Calculated properties

Formula	System	Theory	Remark	Share of the named motion in the band [%]
HfO$_2$($\bar{1}$11) (monoclinic, hydroxylated, terminal OH 2.3/nm², bridging OH 2.3/nm²)	band of the twist of CH2 bonded to Al and C (mixed with the rock of CH3 bonded to C; one mode per cell) at the reacting site after the step O-H* + AlEt3 → O-AlEt2* + C2H6, in-plane cell area of 1.3 nm²	r²SCAN+rVV10	the product may have lower forms	45
amorphous SiO$_2$ surface with 4.1 OH groups per nm²	band of the bend of OH bonded to Si (the lower in wavenumber of 2 such; 2 modes per cell) at the reacting site before the step O-H* + O-HfCl3* → (O)2HfCl2* + HCl (earlier: HfCl4 binds at O-H and loses Cl as HCl), in-plane cell area of 1.5 nm²	r²SCAN+rVV10	one small patch, and a learned potential made the glass	67